Computed values

crystal  symmetry  system  method  remark  result
triclinic Ca₁₈Mg₅PtO₂₄  #1  -  PBE0  -  mass density 3.80 g/cm³; energy relative to competing phases 87 meV atom⁻¹
rhombohedral Ni₉Al₆Si₁₀  #166  -  r2SCAN  -  formation energy -0.51 eV atom⁻¹
Nb2InC  R-3m  (0001) surface  r2SCAN  on (0001), next to In  energy barrier for dissociating gaseous H₂O on the surface (r²SCAN) 0.56 eV; r2SCAN H₂O* dissociation barrier 0.86 eV; transition-state energy ETS for dissociative adsorption of H₂O (r²SCAN) 0.56 eV; r2SCAN dissociative adsorption energy of H₂O (adjacent fragments) -0.27 eV
Zn8I2O15  P-31m  -  r2SCAN  -  net spin moment 0.00 μB/atom
orthorhombic Ge₂Si  #74  -  r2SCAN  -  net spin moment 0.00 μB/atom
tetragonal La₅Si₃  #140  (001) facet  r2SCAN  -  surface energy γ 0.78 J/m^2
tetragonal KCaReO₅  #129  -  HSE06  -  computed Eg^dir 3.32 eV
triclinic Mg₂Cd₁₅Al₂Si₆O₃₂  #2  -  HISS  -  computed Eg (HISS) 4.04 eV; computed HISS minimum direct gap minus fundamental gap 0.00 eV